DFT results

tetragonal GeO2 (110)/tetragonal CdSnP2 (100) junction, coincidence cell 3 by r2SCAN+rVV10 with HSE06 band edges → valence band discontinuity ΔE_v (positive if higher in GeO2) -2.39 eV, conduction band discontinuity ΔE_c (positive if higher in GeO2) 0.156 eV
Im-3m Nb(100) on Fm-3m TbN(100) by r2SCAN+rVV10 with HSE06 band edges (remark: this method failed a lab check: a barrier's change between two metals on one substrate; 4f levels left out) → n-type SBH -0.285 eV, p-type SBH 1.01 eV
FeMn4Ge3 in P-31m by r²SCAN → rigidity modulus 60 GPa, Young's modulus 152 GPa
tetragonal Hf5Te4 (100) on orthorhombic Ca2SiO4 (010) by r2SCAN+rVV10 with HSE06 band edges (remark: this method failed a lab check: a barrier's change between two metals on one substrate) → n-type SBH 1.23 eV, p-type SBH 4.70 eV
tetragonal TiGa3 (112) on top of bcc Nb (100) by r2SCAN+rVV10 → W_sep 3.45 J/m2, d_min (film–substrate) 2.63 Å, contact potential difference Φ(TiGa3) − Φ(Nb) 0.489 eV
tetragonal SrHCl (001)/monoclinic In6S7 (101) junction by r2SCAN+rVV10 with HSE06 band edges → valence band discontinuity ΔE_v (positive if higher in SrHCl) -1.93 eV, conduction band discontinuity ΔE_c (positive if higher in SrHCl) 2.40 eV
hexagonal MoC (10-11) on α-Li3N (10-10), coincidence cell 2 by r2SCAN+rVV10 with HSE06 band edges (remark: this method failed a lab check: a barrier's change between two metals on one substrate) → n-type SBH 0.0204 eV, p-type SBH 1.99 eV
tetragonal ZnGa2Te4 (100)/cubic InP (100) junction by r2SCAN+rVV10 with HSE06 band edges → valence band discontinuity ΔE_v (positive if higher in ZnGa2Te4) 0.0705 eV, conduction band discontinuity ΔE_c (positive if higher in ZnGa2Te4) 0.228 eV